PBE0-D3(BJ) predicts that the gas-phase reaction Ru(CO)4(OH2) → Ru(CO)4 + H2O (remark: this method missed its lab check) has a reaction enthalpy for bond cleavage at 298 K of 27.3 kJ/mol.